Simulation summary

| Crystal | Case | Theory | Remark | Electron affinity χ [eV] |
|---|---|---|---|---|
| Sb<sub>2</sub>Se<sub>3</sub> | isolated sheet | revPBE+D3(BJ) | - | 4.7 |
| ZrSSe | isolated sheet, bilayer, one layer rotated by 180°, Se directly above S | DFT-r2SCAN | doubtful | 5.2 |
| WSe<sub>2</sub> | isolated sheet, parallel bilayer, Se-on-Se stacking | DFT-HSE06 | - | 3.4 |
| PtSe2 | sheet, two layers, parallel, Se over a deeper Se | DFT-PBE | - | 4.4 |
| ZrS<sub>2</sub> | isolated sheet | DFT-PBE | - | 5.4 |
| Bi2Se2Te | sheet, two layers, turned 180°, Se over Se | PBE+D3(BJ) | - | 4.7 |
| WTe<sub>2</sub> | isolated sheet, bilayer, 0° twist, Te at the hollow site | rev-vdW-DF2 | doubtful | 3.8 |
| GaS | isolated sheet, 180°-twisted bilayer with S in the hollow position | vdW-DF-cx | - | 4.0 |
| Ge<sub>2</sub>SbBiSe<sub>5</sub> | isolated sheet, bilayer, one layer rotated by 180°, Se directly above Sb | RPBE | doubtful | 4.3 |
| InS | isolated sheet, parallel bilayer, S-on-S stacking | revPBE+D3(BJ) | - | 4.5 |
| GaTe | isolated sheet, bilayer, 0° twist, Te at the hollow site | PBE+D3(BJ) | doubtful | 3.9 |
| TiSe2 | sheet, two layers, turned 180°, Se over Se | WC | - | 5.7 |
| SnSe<sub>2</sub> | isolated sheet, parallel bilayer, Se-on-Se stacking | DFT-r2SCAN | - | 5.3 |
| HgGeSe2 | sheet | DFT (LDA) | doubtful | 5.5 |
| Al<sub>2</sub>SeS | isolated sheet, bilayer, parallel stacking, Se over Al | revPBE+D3(BJ) | doubtful | 4.0 |
| PbHgTe2 | sheet, two layers, turned 180°, Te over Te | r2SCAN+D3(BJ) | doubtful | 4.7 |